First-principles data

| compound | case | method | remark | result |
|---|---|---|---|---|
| shorted MIM capacitor with a wurtzite Zn$_{0.67}$Mg$_{0.33}$O(0001) dielectric and Ta(110) electrodes | film 8 cation planes thick with zigzag-chain ordering of the minority cation, bcc Ta electrode strained to the film's in-plane lattice, monodomain | PBEsol with a finer k-mesh on r2SCAN+rVV10 geometries | the same calculation in r2SCAN+rVV10 missed its lab check; an interface reacted; carriers spilled into the film in r2SCAN+rVV10, so barriers and fields reflect a pinned band edge, not the interface; includes any change in the interface's bonding | electron barrier with polarization pointing away from the electrode minus that with it pointing toward the electrode -0.05 eV |
| shorted FeCAP made of (001)-oriented Pca21 Hf$_{0.5}$Zr$_{0.5}$O$_2$ and (111)-oriented, titanium-terminated TiN electrodes | 8 cation planes thick, ordered alloy, rock-salt TiN strained to fit the film, abrupt single-domain model, polarization counted from cubic fluorite, with W in place of all the outermost cations and 1 O added for each outermost cation at its top interface, at the top electrode | r2SCAN+rVV10 | this method missed its lab check; sensitive to spin; includes any change in the interface's bonding | electron barrier with polarization pointing away from the electrode minus that with it pointing toward the electrode -0.05 eV; effective screening length of the electrodes -0.004 Å |
| a shorted capacitor of polar (Pca21) HfO2 (111) between Ru(0001) electrodes | 6 cation planes thick, hcp Ru strained to fit the film, abrupt single-domain model, polarization counted from cubic fluorite, with 1/2 F added for each outermost cation at its top interface, at the bottom electrode | LDA on r2SCAN+rVV10 geometries | the same calculation in r2SCAN+rVV10 missed its lab check; includes any change in the interface's bonding | electron barrier with polarization pointing away from the electrode minus that with it pointing toward the electrode -0.16 eV |
| WZ ZnO(0001) between (0001)-oriented hafnium plates with no voltage across them | 8 cation layers, hexagonal close-packed Hf strained to fit the film, single ferroelectric domain | r2SCAN+rVV10 | this method missed its lab check; an interface reacted; sensitive to the k-mesh; a band edge is near the Fermi level in r2SCAN+rVV10, so carriers may spill into the film; includes any change in the interface's bonding | electron barrier with polarization pointing away from the electrode minus that with it pointing toward the electrode -0.22 eV; effective screening length of the electrodes -0.011 Å |
| wurtzite GaN (0001) film sandwiched between short-circuited SrO-terminated SrNbO$_3$(001) electrodes | ferroelectric thickness 8 cation layers, mismatch strain applied to the cubic perovskite SrNbO$_3$, abrupt junctions, one domain | PBEsol on r2SCAN+rVV10 geometries | the same calculation in r2SCAN+rVV10 missed its lab check; an electrode reconstructed; carriers spilled into the film in r2SCAN+rVV10, so barriers and fields reflect a pinned band edge, not the interface; includes any change in the interface's bonding | electron barrier with polarization pointing away from the electrode minus that with it pointing toward the electrode 2.51 eV |
| shorted FeCAP made of (001)-oriented Pca21 HfO$_2$ and (111)-oriented, titanium-terminated TiN electrodes | 8 cation planes thick, rock-salt TiN strained to fit the film, abrupt single-domain model, polarization counted from cubic fluorite, with 1/2 O added for each outermost cation at its top interface, at the bottom electrode | PBEsol on r2SCAN+rVV10 geometries | the same calculation in r2SCAN+rVV10 missed its lab check; includes any change in the interface's bonding | electron barrier with polarization pointing away from the electrode minus that with it pointing toward the electrode -0.26 eV |
| a shorted capacitor of polar (Pca21) Hf0.5Zr0.5O2 (111) between Rh(111) electrodes | 6 cation planes thick, ordered alloy, fcc Rh strained to fit the film, abrupt single-domain model, polarization counted from cubic fluorite, with 1/2 O added and 1/2 H added for each outermost cation at its top interface, at the top electrode | RPBE on r2SCAN+rVV10 geometries | the same calculation in r2SCAN+rVV10 missed its lab check; includes any change in the interface's bonding | electron barrier with polarization pointing away from the electrode minus that with it pointing toward the electrode -0.25 eV |
| a shorted capacitor of polar (Pca21) ZrO2 (111) between Ru(0001) electrodes | 6 cation planes thick, hcp Ru strained to fit the film, abrupt single-domain model, polarization counted from cubic fluorite, with 1/2 H added for each outermost cation at its top interface, at the top electrode | PBEsol on r2SCAN+rVV10 geometries | the same calculation in r2SCAN+rVV10 missed its lab check; includes any change in the interface's bonding | electron barrier with polarization pointing away from the electrode minus that with it pointing toward the electrode -0.02 eV |
| a shorted capacitor of wurtzite Al0.86Sc0.14N (0001) between Al(111) electrodes | 8 cation planes thick, ordered alloy with zigzag chains of the rarer cation, fcc Al strained to fit the film, abrupt single-domain model | TASK on r2SCAN+rVV10 geometries | the same calculation in r2SCAN+rVV10 missed its lab check; an electrode reconstructed; includes any change in the interface's bonding | electron barrier with polarization pointing away from the electrode minus that with it pointing toward the electrode -0.30 eV |
| short-circuited W(110)/Hf$_{0.5}$Zr$_{0.5}$O$_2$(001)/W(110) capacitor with a polar Pca2_1 film | thickness 8 cation layers, ordered alloy, in-plane biaxial strain -1%, bcc-W strained to the film's lattice, single domain, abrupt interfaces, cubic fluorite as the polarization reference | r2SCAN+rVV10 | this method missed its lab check; includes any change in the interface's bonding | electron barrier with polarization pointing away from the electrode minus that with it pointing toward the electrode -0.40 eV; effective screening length of the electrodes -0.029 Å |
| shorted capacitor of wurtzite AlN (0001) on Pt(111) and under Ti-ended TiN(111) | 8 cation planes thick, fcc Pt and rock-salt TiN strained to fit the film, abrupt single-domain model, at the bottom electrode | r2SCAN+rVV10 | this method missed its lab check; an electrode reconstructed; includes any change in the interface's bonding | electron barrier with polarization pointing away from the electrode minus that with it pointing toward the electrode -0.04 eV; effective screening length of the electrodes -0.001 Å |
| short-circuited TiN(111)/Al$_{0.67}$Sc$_{0.33}$N(0001)/TiN(111) capacitor with a wurtzite film and Ti-terminated electrodes | 8 cation planes thick, ordered alloy with zigzag chains of the rarer cation, rock-salt TiN strained to fit the film, abrupt single-domain model, with Mo in place of the metal of the electrode's first plane at its top interface, at the bottom electrode | PBEsol on r2SCAN+rVV10 geometries | the same calculation in r2SCAN+rVV10 missed its lab check; the electrode is strained by up to 5.6%; an electrode reconstructed; includes any change in the interface's bonding | electron barrier with polarization pointing away from the electrode minus that with it pointing toward the electrode -0.91 eV |
| short-circuited Au(111)/Hf$_{0.5}$Zr$_{0.5}$O$_2$(001)/Au(111) capacitor with a polar Pca2_1 film | thickness = 8 cation planes, ordered alloy configuration, misfit strain applied to the fcc Au electrodes, abrupt interfaces and a single domain assumed, polarization w.r.t. nonpolar cubic fluorite | TASK on r2SCAN+rVV10 geometries | the same calculation in r2SCAN+rVV10 missed its lab check; an electrode reconstructed; includes any change in the interface's bonding | electron barrier with polarization pointing away from the electrode minus that with it pointing toward the electrode -0.11 eV |
| tetragonal (P4mm) PbZr$_{0.5}$Ti$_{0.5}$O$_3$(001) sandwiched between short-circuited V(001) electrodes | 17 cation planes thick, ending in (Zr,Ti)O2, ordered alloy, bcc V strained to fit the film, abrupt single-domain model | PBEsol with a finer k-mesh on r2SCAN+rVV10 geometries | the same calculation in r2SCAN+rVV10 missed its lab check; the electrode is strained by up to 5.3%; carriers spilled into the film in r2SCAN+rVV10, so barriers and fields reflect a pinned band edge, not the interface; electrons in the film probably pin an interface's barrier; includes any change in the interface's bonding | electron barrier with polarization pointing away from the electrode minus that with it pointing toward the electrode 0.23 eV |
| shorted FeCAP made of (001)-oriented Pca21 Hf$_{0.5}$Zr$_{0.5}$O$_2$ and (111)-oriented, niobium-terminated NbN electrodes | cation-ordered monodomain film of 8 cation layers, rocksalt NbN electrodes strained to the film lattice, sharp interfaces, P relative to cubic fluorite | spin-polarized r2SCAN+rVV10 on geometries relaxed without spin | the same calculation in r2SCAN+rVV10 missed its lab check; an electrode reconstructed; electrons in the film probably pin an interface's barrier; includes any change in the interface's bonding | electron barrier with polarization pointing away from the electrode minus that with it pointing toward the electrode 0.54 eV |
| short-circuited VN(111)/Al$_{0.86}$B$_{0.14}$N(0001)/VN(111) capacitor with a wurtzite film and V-terminated electrodes | single-domain film of 8 cation layers, zigzag-chain ordering of the minority cation, NaCl-type VN coherently strained to the film | LDA on r2SCAN+rVV10 geometries | the same calculation in r2SCAN+rVV10 missed its lab check; an interface reacted; sensitive to spin; includes any change in the interface's bonding | electron barrier with polarization pointing away from the electrode minus that with it pointing toward the electrode -0.18 eV |
| short-circuited Mo(110)/Hf$_{0.5}$Zr$_{0.5}$O$_2$(001)/Mo(110) capacitor with a polar Pca2_1 film | 8 cation planes thick, ordered alloy, bcc Mo strained to fit the film, abrupt single-domain model, polarization counted from cubic fluorite, with Al in place of the metal of the electrode's first plane at its top interface, at the top electrode | TASK on r2SCAN+rVV10 geometries | the same calculation in r2SCAN+rVV10 missed its lab check; an electrode reconstructed; includes any change in the interface's bonding | electron barrier with polarization pointing away from the electrode minus that with it pointing toward the electrode 0.90 eV |
| FE PbZr$_{0.5}$Ti$_{0.5}$O$_3$ (tetragonal, P4mm, (001) orientation) between the Ni-terminated faces of two NiAl(001) electrodes shorted together | 17 cation planes thick, ending in PbO, ordered alloy, CsCl-type NiAl strained to fit the film, abrupt single-domain model | PBEsol with a finer k-mesh on r2SCAN+rVV10 geometries | the same calculation in r2SCAN+rVV10 missed its lab check; includes any change in the interface's bonding | electron barrier with polarization pointing away from the electrode minus that with it pointing toward the electrode 0.68 eV |
| shorted FeCAP made of (001)-oriented Pca21 Hf$_{0.5}$Zr$_{0.5}$O$_2$ and (111)-oriented, vanadium-terminated VN electrodes | cation-ordered monodomain film of 8 cation layers, rocksalt VN electrodes strained to the film lattice, sharp interfaces, P relative to cubic fluorite | spin-polarized r2SCAN+rVV10 on geometries relaxed without spin | the same calculation in r2SCAN+rVV10 missed its lab check; includes any change in the interface's bonding | electron barrier with polarization pointing away from the electrode minus that with it pointing toward the electrode -0.50 eV |
| a shorted capacitor of polar (Pca21) HfO2 (001) between Mo(110) electrodes | 8 cation planes thick, bcc Mo strained to fit the film, abrupt single-domain model, polarization counted from cubic fluorite, with 1/2 H added for each outermost cation at its top interface, at the bottom electrode | PBEsol with a finer k-mesh on r2SCAN+rVV10 geometries | the same calculation in r2SCAN+rVV10 missed its lab check; includes any change in the interface's bonding | electron barrier with polarization pointing away from the electrode minus that with it pointing toward the electrode -0.45 eV |
| tetragonal (P4mm) PbZr$_{0.5}$Ti$_{0.5}$O$_3$(001) sandwiched between short-circuited Ni(001) electrodes | film of 17 cation planes with (Zr,Ti)O$_2$ termination, ordered alloy, fcc Ni strained to match the film, sharp interfaces with a single domain | r2SCAN+rVV10 | this method missed its lab check; carriers spilled into the film in r2SCAN+rVV10, so barriers and fields reflect a pinned band edge, not the interface; includes any change in the interface's bonding | electron barrier with polarization pointing away from the electrode minus that with it pointing toward the electrode 1.69 eV; effective screening length of the electrodes 0.109 Å |